| Formula | Space group | System | Method | Result |
|---|---|---|---|---|
| Ni2AuSn | Cmcm | +2.4% uniaxial strain parallel to [100] | PET-MAD-S 1.6 (machine-learned potential) | strain energy E_s 0.570 meV atom⁻¹; uniaxial stress (tension positive) 0.495 GPa |
| BiSbTe | P3m1 | +3% uniaxial strain parallel to [1-100] | DFT (PBEsol) | average volume per atom 32 Å³/atom |